{"compound": "ligand exchange Hf(N(CH₃)₂)4(g) + SiCl₄(g) → Hf(N(CH₃)₂)3Cl(g) + SiCl₃N(CH₃)₂(g)", "method": "ωB97X-D3(BJ)", "length of the reacting Hf–N bond in the first reactant [Å]": 2.05, "BO_Mayer(Hf–N) of the reacting bond in reactant 1": 1.04, "q_Hirshfeld(Hf) in the first reactant [e]": 0.70, "R_Si–Cl (reacting bond in reactant 2) [Å]": 2.02, "Si–Cl Mayer bond order in the second reactant (reacting bond)": 1.25, "net atomic charge of Si in the second reactant from Hirshfeld analysis [e]": 0.34}
{"compound": "first transition state in the aqueous cleavage of the Hf-N bond of HfF3-NHHf(OH)3 (a cluster model of the oxidised surface of a nitride of Hf) by H2O2 (keeping its O-O bond)", "system": "3 further explicit waters, etchant at 1 mol/L, a path on which the metal first binds the new group; at this point: Hf-O forms", "method": "B3LYP-D4/C-PCM", "Hf–N distance to the leaving group [Å]": 2.217, "imaginary frequency (absolute value) [cm^-1]": 74, "forming Hf–O bond distance [Å]": 3.095, "entering group–reaction centre–leaving group angle [°]": 70}
{"compound": "the gas-phase protolysis Hf(N(CH3)2)3Cp + N2H4 → Hf(N(CH3)2)2(NH2NH)Cp + HN(CH3)2", "method": "ωB97X-D3(BJ)", "length of the reacting Hf–N bond in the first reactant [Å]": 2.05, "BO_Mayer(Hf–N) of the reacting bond in reactant 1": 1.04, "q_Hirshfeld(Hf) in the first reactant [e]": 0.63, "R_H–N (reacting bond in reactant 2) [Å]": 1.02, "H–N Mayer bond order in the second reactant (reacting bond)": 0.99}
{"compound": "the second intermediate in the aqueous cleavage of the Hf-N bond of HfF3-NH2 (a cluster model of the oxidised surface of a nitride of Hf) by H2O2 (keeping its O-O bond)", "system": "3 further explicit waters, etchant at 1 mol/L, a path on which the metal first binds the new group; at this point: with the bond whole and a new group other than water on the metal", "method": "B3LYP-D4/C-PCM", "Hf–N distance to the leaving group [Å]": 2.371}
{"compound": "intermediate in the aqueous cleavage of the Hf-N bond of HfF3-NHHf(OH)3 (a cluster model of the oxidised surface of a nitride of Hf) by HF with H3O⁺", "system": "3 further explicit waters, etchant at 1 mol/L, its parts already together, a path on which the metal first binds the new group; at this point: with the bond whole and a new group other than water on the metal", "method": "B3LYP-D4/C-PCM", "Hf–N distance to the leaving group [Å]": 2.315, "internuclear separation R(Hf–O) of the new bond [Å]": 2.252, "angle between the newly bound group and the leaving group at the reaction center [°]": 89}